DFT results

Within SCAN+rVV10, AuMoZr2 in P4/mmm (remark: doubtful: it includes the strain energy of another functional's geometry) is found to have an energy of formation of -0.48 eV/atom.

Within LDA, a neutral Si-site vacancy (VSi) (site 4 of 6) in ordered Sn0.25Si0.75 in P1 (32-atom cell) is found to have a computed gap between filled and empty levels of 0.000 eV.